gas-phase dissociative ionization e⁻ + HfPhCl3 → HfCl3 + Ph⁺ + 2 e⁻ by ωB97M-V//ωB97X-D3(BJ) (remark: not checked against measurements) → Eth (thermochemical, 0 K) 11.94 eV
gas-phase dissociative ionization e⁻ + MoCl4(OtBu) → MoCl4⁺ + OtBu + 2 e⁻ by ωB97M-V//ωB97X-D3(BJ) (remark: not checked against measurements) → Eth (thermochemical, 0 K) 11.39 eV
gas-phase dissociative ionization e⁻ + InMeBr2 → InBr2⁺ + CH3 + 2 e⁻ by ωB97M-V//ωB97X-D3(BJ) (remark: not checked against measurements) → Eth (thermochemical, 0 K) 10.43 eV
gas-phase dissociative ionization e⁻ + SnMe2(OH)2 → SnMe(OH)2 + CH3⁺ + 2 e⁻ by CCSD(T)//ωB97X-D3(BJ) (remark: not checked against measurements) → Eth (thermochemical, 0 K) 12.76 eV
the gas-phase dissociative ionization e⁻ + NiCl2(OMe2) → NiCl2 + Me2O⁺ + 2 e⁻ by B2GP-PLYP-D3(BJ)//ωB97X-D3(BJ) (remark: not checked against measurements) → Eth (thermochemical, 0 K) 10.82 eV
C⁻ production from gas-phase CS by electron attachment with S atom loss by PBE0-D3(BJ)//ωB97X-D3(BJ) (remark: not checked against measurements) → Eth (thermochemical, 0 K) 5.80 eV
gas-phase dissociative electron attachment e⁻ + InCp → In + Cp⁻ by r2SCAN-D4//ωB97X-D3(BJ) (remark: not checked against measurements) → Eth (thermochemical, 0 K) 1.43 eV
gas-phase dissociative ionization e⁻ + SnMe3(SiMe3) → SnMe3 + SiMe3⁺ + 2 e⁻ by PBE0-D3(BJ)//ωB97X-D3(BJ) (remark: not checked against measurements) → Eth (thermochemical, 0 K) 9.10 eV
gas-phase formation of the bare Ru⁺ ion via e⁻ + Ru(NH3) → Ru⁺ + NH3 + 2e⁻ by ωB97M-V//ωB97X-D3(BJ) (remark: not checked against measurements; a ground state's spin is unsure; an atom's spin-orbit lowering may be too small) → Eth (thermochemical, 0 K) 7.29 eV
Os–I bond cleavage on electron attachment to gas-phase OsI giving I⁻ and neutral Os by CCSD(T)//ωB97X-D3(BJ) (remark: not checked against measurements; includes a large, rough spin-orbit shift) → Eth (thermochemical, 0 K) -0.73 eV
the gas-phase dissociative ionization e⁻ + Nb(SiH3)Cl4 → NbCl4 + SiH3⁺ + 2 e⁻ by B2GP-PLYP-D3(BJ)//ωB97X-D3(BJ) (remark: not checked against measurements) → Eth (thermochemical, 0 K) 9.57 eV
gas-phase dissociative ionization e⁻ + AlMe(PH3) → Al(PH3)⁺ + CH3 + 2 e⁻ by B2GP-PLYP-D3(BJ)//ωB97X-D3(BJ) (remark: not checked against measurements) → Eth (thermochemical, 0 K) 8.09 eV